r2SCAN run on MgAuGa (space group Pnma) finished: mean Bader charge (Mg) = 1.61 e, mean Bader charge (Au) = -1.80 e, mean Bader charge (Ga) = 0.19 e
r2SCAN+rVV10 run on RhGeTe3 (space group R-3) finished: mean Bader charge (Rh) = -0.13 e, mean Bader charge (Ge) = 0.21 e, mean Bader charge (Te) = -0.03 e
r2SCAN+rVV10 run on AgHBr3 (space group P-1) finished: mean electron effective mass = 5.40 electron masses
r2SCAN+rVV10 run on La5Fe2Te2 (space group Cmce) finished: states at Fermi level with spin-orbit coupling = 0.57 per eV per atom